Simulation summary

Calculations on Cr2(PO4)(P2O7) [C2/c, monoclinic] with HSE yield a calculated VBM–CBM gap of 0.5 eV.
Calculations on K2AcPuO6 [P21/c] with HSE yield a calculated VBM–CBM gap of 3.2 eV.
Calculations on Mg2PaN3 [Immm, orthorhombic] with HSE yield a calculated VBM–CBM gap of 3.1 eV.
Calculations on C16H22N2O5 [P1, triclinic] with HSE yield a calculated VBM–CBM gap of 4.2 eV.